DFT results

Q: What does r²SCAN+rVV10 give for La8SnSb3Te4 [R-3m]?
A: The mean Bader charge (La) is 1.55 e, the mean Bader charge (Sn) is -1.81 e, the mean Bader charge (Sb) is -1.70 e and the mean Bader charge (Te) is -1.38 e.

Q: What does r²SCAN+rVV10 give for triclinic Cs2Cu2Te3 [P-1]?
A: The energy above hull is 71 meV/atom, the cohesive energy is 3.09 eV/atom, the density is 5.71 g/cm³ and the formation energy with spin-orbit coupling is -0.614 eV/atom.

Task: estimate the r²SCAN+rVV10 result for orthorhombic BaIn2PaCl8 [Pmmm].
Answer: formation energy -2.00 eV/atom

Q: What does DFT-r2SCAN give for clinopyroxene ZnSiO3 [C2/c]?
A: The mean Bader charge (Zn) is 1.39 e, the mean Bader charge (Si) is 3.33 e and the mean Bader charge (O) is -1.58 e.

Task: estimate the DFT-r2SCAN result for monoclinic Mg3MnS4 [P2/c].
Answer: electron density of states mass 4.3 m_e, effective density of conduction states at 300 K 2.2e+20 per cm³, distance to the next conduction band of its spin 0.00 eV, hole mass 2.1 m_e, hole density of states mass 4.0 m_e and effective density of valence states at 300 K 2e+20 per cm³

Q: What does DFT-r2SCAN give for rhombohedral HgCd2O3 [R-3m]?
A: The formation energy is -0.98 eV/atom.

Task: estimate the DFT-r2SCAN result for Na4Zr2Si3O12 [R-3c].
Answer: hole mass (in the ab plane) 1.7 m_e and hole mass (along c) 6.7 m_e

Q: What does DFT-r2SCAN give for orthorhombic CaGa2Al4 [Cmmm]?
A: The reflectance (450 nm) is 71 %, the reflectance (550 nm) is 64 %, the reflectance (633 nm) is 64 % and the reflectance (650 nm) is 65 %.

Task: estimate the DFT-r2SCAN result for monoclinic RbNa3WO5 [C2/m].
Answer: electron mass (at 3° from a) 2.4 m_e, electron mass (along b) 17 m_e and electron mass (at 3° from the normal to the ab plane) 29 m_e

Q: What does DFT-r2SCAN give for orthorhombic RaGeN2 [Cmce]?
A: The nearest neighbours (Ge–N) is 1.85 Å and the nearest neighbours (Ra–N) is 2.84 Å.

Task: estimate the DFT-r2SCAN result for monoclinic YPd3Si2 [C2/m].
Answer: formation energy -0.92 eV/atom

Q: What does DFT-r2SCAN give for Y3Pd12Bi [P4/mmm]?
A: The formation energy is -0.72 eV/atom.